Simulation summary

[r²SCAN] Hf2Pt3 (Fmmm): volume = 17.5 Å³/atom
[PET-MAD-S 1.6 (machine-learned potential)] cubic ScZrIrAg (F-43m): volume = 18.4 Å³/atom
[GGA-PBEsol] orthorhombic Co4CN (Fdd2): volume = 8.8 Å³/atom
[GGA-PBEsol] TaTe2Br2 (C2/m): volume = 27.4 Å³/atom
[CHGNet 0.3.0 (machine-learned potential)] tetragonal SmBiO2Br2 (P4mm) (remark: doubtful: it relaxed to a cell whose proportions differ from the given one's by over 8%): volume = 24.2 Å³/atom
[MACE-MPA-0 (machine-learned potential)] rhombohedral Al5P2AsSb2 (R3m): volume = 24.4 Å³/atom
[MACE-MPA-0 (machine-learned potential)] tetragonal Ta4NbMo5 (P4/mmm): volume = 16.9 Å³/atom
[r²SCAN] monoclinic Ag6SiGeTe8 (Pm): volume = 30.7 Å³/atom